DFT results

* TiNbAlN (space group P6̄m2, No. 187), neutral Va(N), pure-element reservoirs, 32-atom supercell: r²SCAN E_form 3.59 eV
* HfVS2Se2 (space group Cm), neutral Hf interstitial, 36-atom cell, from the pure elements: MACE-MPA-0 (machine-learned potential) (remark: doubtful: it includes the strain energy of another functional's geometry) E_form -2.81 eV
* ScNiF5 (space group C2/c), neutral F vacancy (3-fold site), 28-atom cell, from the pure elements: PBEsol (remark: not the ground state) E_form 4.06 eV
* Rb₂PdF₂Cl₂ (space group Pmm2, No. 25), neutral Clᵢ, pure-element reservoirs, 28-atom supercell: SevenNet-0 (machine-learned potential) E_form 0.11 eV
* VPt₆Pd (space group P4/mmm, No. 123), neutral Va(Pt) (next to 8 Pt and 4 V), pure-element reservoirs, 32-atom supercell: r²SCAN E_form 1.10 eV
* Na₂CdSnCl₆ (space group R3, No. 146), neutral Cd(Na) (site 2 of 2), pure-element reservoirs, 30-atom supercell: MS0 (remark: doubtful: it includes the strain energy of another functional's geometry) E_form 3.57 eV
* V₅P₃ (space group P6₃/mcm, No. 193), neutral Va(V) (15-fold site), P-rich limit, 32-atom supercell: PBEsol E_form 0.64 eV
* SrYO (space group P1̄, No. 2), neutral Va(Sr) (12-fold site), pure-element reservoirs, 36-atom supercell: r²SCAN E_form 1.08 eV
* Bi₃AsSe₂ (space group C2/c, No. 15), neutral Va(Se) (site 2 of 2), pure-element reservoirs, 36-atom supercell: optB86b-vdW (remark: doubtful: it includes the strain energy of another functional's geometry) E_form 0.76 eV
* TiMo₅PtAl (space group Pmm2, No. 25), neutral Va(Ti), pure-element reservoirs, 32-atom supercell: SevenNet-0 (machine-learned potential) E_form 3.17 eV
* BeCdHgTe3 (space group Cm), neutral Hg vacancy, 36-atom cell, from the pure elements: PBEsol (remark: doubtful) E_form 1.57 eV
* CuCdAlS3 (space group Cm), neutral Cd-on-Al antisite, 36-atom cell, from the pure elements: optPBE-vdW (remark: doubtful: it includes the strain energy of another functional's geometry) E_form 2.20 eV
* In₄GaP₄As (space group I4̄m2, No. 119), neutral Va(In) (next to 2 As and 2 P), pure-element reservoirs, 30-atom supercell: BEEF-vdW (remark: doubtful: it includes the strain energy of another functional's geometry) E_form 2.03 eV
* Mn₄SnO₈ (space group C2/m, No. 12), neutral Va(Mn) (4-fold site), pure-element reservoirs, 26-atom supercell: r²SCAN (remark: not the ground state) E_form 5.95 eV
* In3Ga4PAs6 (space group P1), neutral Ga-on-As antisite (site 2 of 6), 28-atom cell, from the pure elements: r2SCAN-L (remark: doubtful: it includes the strain energy of another functional's geometry) E_form 1.94 eV
* AuCu₄Sn (space group F4̄3m, No. 216), neutral Va(Sn), pure-element reservoirs, 24-atom supercell: optB88-vdW (remark: doubtful: it includes the strain energy of another functional's geometry) E_form 0.70 eV
* TeOSe (space group P2₁/m, No. 11), neutral Va(Te), pure-element reservoirs, 24-atom supercell: rVV10 (remark: doubtful: the cell's symmetry or starting geometry may have kept it from a lower structure) E_form 2.26 eV
* NiCuAl₄ (space group P3̄m1, No. 164), neutral Va(Ni), pure-element reservoirs, 24-atom supercell: r²SCAN E_form 1.62 eV
* HfZr₅C₅ (space group P1̄, No. 2), neutral Nᵢ, pure-element reservoirs, 33-atom supercell: r2SCAN+SOC (remark: doubtful: it includes the strain energy of another functional's geometry) E_form -4.66 eV
* Cd₂HgTe₃ (space group C2, No. 5), neutral Va(Te) (4-fold site), pure-element reservoirs, 24-atom supercell: r2SCAN+SOC (remark: doubtful: it includes the strain energy of another functional's geometry) E_form 1.82 eV
* ordered ZnS₀.₇₅Te₀.₂₅ (space group R3m, No. 160), neutral Va(Zn) (site 1 of 4), pure-element reservoirs, 32-atom supercell: r²SCAN (remark: doubtful) E_form 2.53 eV
* In₈Te₃Se₄S (space group P3m1, No. 156), neutral Va(Te) (site 3 of 3), pure-element reservoirs, 48-atom supercell: BEEF-vdW (remark: doubtful: it includes the strain energy of another functional's geometry) E_form 1.00 eV
* Y₂NiZn₇ (space group P4̄m2, No. 115), neutral Ni(Zn) (site 5 of 5), pure-element reservoirs, 30-atom supercell: r2SCAN+rVV10 E_form 0.15 eV
* SrMg₅ (space group P4/mmm, No. 123), neutral Va(Mg) (site 2 of 3), Mg-rich limit, 54-atom supercell: HSE06 (remark: doubtful: it includes the strain energy of another functional's geometry) E_form 0.58 eV
* Au8CuGe2 (space group C2/m), neutral N interstitial, 33-atom cell, from the pure elements: WC (remark: doubtful: it includes the strain energy of another functional's geometry) E_form 2.08 eV
* NaBaTa₂O₆ (space group Cmmm, No. 65), neutral Va(Ta), pure-element reservoirs, 30-atom supercell: r2SCAN+D3(BJ) (remark: doubtful: it includes the strain energy of another functional's geometry) E_form 9.54 eV
* La₂IrNi₄Sb₃ (space group P4̄m2, No. 115), neutral Va(Ni) (site 1 of 3), pure-element reservoirs, 30-atom supercell: HSE06 (remark: doubtful: it includes the strain energy of another functional's geometry) E_form 0.54 eV
* Y₂Pt₃AgGe₄ (space group P4̄m2, No. 115), neutral Pt(Y), pure-element reservoirs, 30-atom supercell: PBEsol E_form 3.98 eV
* VMo₃Ge₅Si₃ (space group Pm, No. 6), neutral Va(Si) (next to 3 Ge, 4 Mo, 2 Si and 1 V), pure-element reservoirs, 24-atom supercell: HSE06 (remark: doubtful: it includes the strain energy of another functional's geometry) E_form 4.06 eV
* TaAs₂ (space group C2/m, No. 12), neutral Ta(As) (5-fold site), As-rich limit, 36-atom supercell: HSE06 (remark: doubtful: it includes the strain energy of another functional's geometry) E_form 5.22 eV
* ZrVMn₄ (space group F4̄3m, No. 216), neutral Va(Zr), pure-element reservoirs, 24-atom supercell: PET-OMat-S (machine-learned potential) E_form 3.42 eV
* Ca₄HfNb₃N₈ (space group R3̄m, No. 166), neutral Va(N) (next to 3 Ca and 3 Nb), pure-element reservoirs, 32-atom supercell: PET-OMat-S (machine-learned potential) E_form 2.94 eV